Simulation summary

GaN, substitutional Ru impurity at the Ga site (RuGa), charge +2, spin 1/2, about Cs symmetry, nucleus: Ga with 4 N at 1.92 to 2.03 Å, 3.2 Å from the atom with the most spin, mean of 2 alike by DFT-HSE06 => quadrupole coupling eQVzz/h of ⁶⁹Ga 27.8 MHz, field-gradient asymmetry η 0.23, net spin on the atom (in its Voronoi cell) 0.003 electrons, net p spin on the atom (in its PAW sphere) 0.003 electrons, net d spin on the atom (in its PAW sphere) 0.001 electrons
beta-Ga₂O₃ in C2/m, #12, Mg-Si pair (MgGa–SiGa), charge +1, spin 1/2, on the Ga site with 4 O at a mean 1.84 Å and the Ga site with 6 O at a mean 2.00 Å, about C1 symmetry, nucleus: Ga with 4 O at 1.82 to 1.86 Å, 3.27 Å from the atom with the most spin by DD-PBE0 on HSE06 geometries => quadrupole coupling eQVzz/h of ⁶⁹Ga -23.4 MHz, net spin on the atom (in its Voronoi cell) -0.001 electrons